DFT results

formula, symmetry, method, result
CeMgRuRh, Pmmm, r2SCAN, quadrupole coupling size (Ru) 128 MHz; highest NQR line (Ru) 37.0 MHz; field gradient Vzz (Rh) -8.44 ×10²¹ V/m²; field gradient's asymmetry (Rh) 0.38
Hf₂Pd₃Cu₃ intermetallic, R32, r2SCAN, quadrupole coupling size (Pd) 81.0 MHz; highest NQR line (Pd) 23.3 MHz; field gradient Vzz (Cu) -5.00 ×10²¹ V/m²; field gradient's asymmetry (Cu) 0.06; quadrupole coupling size (Cu) 26.6 MHz; highest NQR line (Cu) 13.3 MHz
KLa2CuS4, Cmcm, r²SCAN+rVV10, quadrupole coupling size (La) 7.57 MHz; highest NQR line (La) 1.62 MHz; field gradient Vzz (Cu) -1.31 ×10²¹ V/m²; field gradient's asymmetry (Cu) 0.62; quadrupole coupling size (Cu) 6.96 MHz; highest NQR line (Cu) 3.70 MHz
hafnium titanium arsenide (Hf₂TiAs₃), P3̄m1, r2SCAN, quadrupole coupling size (Ti) 6.05 MHz; highest NQR line (Ti) 1.20 MHz
calcium magnesium tantalum nitride (CaMg₃Ta₂N₆), C2/m, r2SCAN, quadrupole coupling size (Ta) 227 MHz; highest NQR line (Ta) 43.6 MHz
ZrVIr intermetallic, Imma, r2SCAN, quadrupole coupling size (V) 3.60 MHz; highest NQR line (V) 0.769 MHz
BaZrSi₂O₇, P2₁/c, r2SCAN, quadrupole coupling size (Zr) 18.3 MHz; highest NQR line (Zr) 5.43 MHz
magnesium manganese ruthenium carbide (MgMn₂RuC), P4/mmm, r2SCAN, quadrupole coupling size (Mn) 70.4 MHz; highest NQR line (Mn) 19.6 MHz; field gradient Vzz (Ru) -11.8 ×10²¹ V/m²; field gradient's asymmetry (Ru) 0.00; quadrupole coupling size (Ru) 131 MHz; highest NQR line (Ru) 39.4 MHz
Y3RuZn, Fmmm, r2SCAN, quadrupole coupling size (Zn) 0.863 MHz; highest NQR line (Zn) 0.233 MHz
indium tantalum niobium sulfide (In₂Ta₂NbS₆), R32, r2SCAN, quadrupole coupling size (Ta) 564 MHz; highest NQR line (Ta) 121 MHz; field gradient Vzz (Nb) -3.30 ×10²¹ V/m²; field gradient's asymmetry (Nb) 0.00; quadrupole coupling size (Nb) 25.5 MHz; highest NQR line (Nb) 4.25 MHz
NiMnAsO6, P-31c, r²SCAN+U, quadrupole coupling size (Mn) 12.0 MHz; highest NQR line (Mn) 3.59 MHz; field gradient Vzz (As) 1.99 ×10²¹ V/m²; field gradient's asymmetry (As) 0.00; quadrupole coupling size (As) 15.0 MHz; highest NQR line (As) 7.48 MHz
Zr₃Tc₂Al intermetallic, P4/mmm, r2SCAN, quadrupole coupling size (Al) 1.67 MHz; highest NQR line (Al) 0.501 MHz
NaSc3Cl8, R-3m, r²SCAN+rVV10, quadrupole coupling size (Sc) 2.00 MHz; highest NQR line (Sc) 0.423 MHz
MnPd₂Ag intermetallic, P4/mmm, r2SCAN, quadrupole coupling size (Pd) 54.7 MHz; highest NQR line (Pd) 16.4 MHz; field gradient Vzz (Ag) -1.13 ×10²¹ V/m²; field gradient's asymmetry (Ag) 0.00
BaZn(CO₃)₂, R3̄, r2SCAN, quadrupole coupling size (Zn) 1.39 MHz; highest NQR line (Zn) 0.417 MHz; field gradient Vzz (C) 2.97 ×10²¹ V/m²; field gradient's asymmetry (C) 0.00; field gradient Vzz (O) -12.8 ×10²¹ V/m²; field gradient's asymmetry (O) 0.96
rubidium niobium tungsten oxide (RbNbWO₆), Imma, r2SCAN, quadrupole coupling size (Nb) 43.6 MHz; highest NQR line (Nb) 7.15 MHz; field gradient Vzz (W) 13.6 ×10²¹ V/m²; field gradient's asymmetry (W) 0.37
HfPdSb, Pnma, r2SCAN, quadrupole coupling size (Pd) 38.8 MHz; highest NQR line (Pd) 11.5 MHz; field gradient Vzz (Sb) 10.9 ×10²¹ V/m²; field gradient's asymmetry (Sb) 0.81; quadrupole coupling size (Sb) 143 MHz; highest NQR line (Sb) 39.0 MHz
Na2AgAlAs2, Ibam, r2SCAN, quadrupole coupling size (As) 22.0 MHz; highest NQR line (As) 11.1 MHz
NbPd₈Cu₂ intermetallic, C2/m, r2SCAN, quadrupole coupling size (Cu) 3.47 MHz; highest NQR line (Cu) 1.94 MHz
Ti₂Mn₃Fe intermetallic, P6₃/mmc, r2SCAN, quadrupole coupling size (Mn) 16.9 MHz; highest NQR line (Mn) 4.85 MHz; field gradient Vzz (Fe) -3.25 ×10²¹ V/m²; field gradient's asymmetry (Fe) 0.33
Tl₂MgGeCl₆, R3̄, r²SCAN+rVV10, quadrupole coupling size (Cl) 17.2 MHz; highest NQR line (Cl) 8.60 MHz
tantalum niobium gallium carbide (TaNbGaC), P3̄m1, r2SCAN, quadrupole coupling size (Nb) 28.3 MHz; highest NQR line (Nb) 4.71 MHz; field gradient Vzz (Ga) -13.2 ×10²¹ V/m²; field gradient's asymmetry (Ga) 0.00; quadrupole coupling size (Ga) 54.7 MHz; highest NQR line (Ga) 27.4 MHz
Li₄CuNBr₂, Immm, r2SCAN, quadrupole coupling size (Cu) 55.4 MHz; highest NQR line (Cu) 27.8 MHz; field gradient Vzz (N) 3.15 ×10²¹ V/m²; field gradient's asymmetry (N) 0.22; quadrupole coupling size (N) 1.56 MHz; highest NQR line (N) 1.25 MHz
Rb₂Sc(IO₃)₆, R3̄, r2SCAN, quadrupole coupling size (Sc) 1.57 MHz; highest NQR line (Sc) 0.337 MHz; field gradient Vzz (I) -52.3 ×10²¹ V/m²; field gradient's asymmetry (I) 0.23; quadrupole coupling size (I) 871 MHz; highest NQR line (I) 258 MHz
La₄SnCBi, Cmcm, r2SCAN, quadrupole coupling size (Bi) 142 MHz; highest NQR line (Bi) 22.5 MHz
sodium barium chromium oxide (Na₂BaCrO₄), I4̄2m, r²SCAN+U, quadrupole coupling size (Ba) 37.0 MHz; highest NQR line (Ba) 18.5 MHz; field gradient Vzz (Cr) 1.43 ×10²¹ V/m²; field gradient's asymmetry (Cr) 0.00; quadrupole coupling size (Cr) 5.19 MHz; highest NQR line (Cr) 2.59 MHz
sodium neptunium oxide (Na₆NpO₆), R3̄, r²SCAN+U, quadrupole coupling size (O) 1.62 MHz; highest NQR line (O) 0.467 MHz
NiCoAsO₆, P3̄1c, r²SCAN+U, quadrupole coupling size (Co) 108 MHz; highest NQR line (Co) 23.2 MHz; field gradient Vzz (As) 2.66 ×10²¹ V/m²; field gradient's asymmetry (As) 0.00; quadrupole coupling size (As) 20.0 MHz; highest NQR line (As) 9.99 MHz
PdAsO4·H2O, C2/c, r2SCAN, quadrupole coupling size (As) 23.9 MHz; highest NQR line (As) 12.1 MHz
LiCeCuP2, P3m1, r2SCAN, quadrupole coupling size (Cu) 0.402 MHz; highest NQR line (Cu) 0.201 MHz
C6H12N4OS, P-1, r²SCAN+rVV10, quadrupole coupling size (S) 35.2 MHz; highest NQR line (S) 18.2 MHz
Zr₂AuAl₂ intermetallic, P4/mbm, r2SCAN, quadrupole coupling size (Al) 5.51 MHz; highest NQR line (Al) 1.65 MHz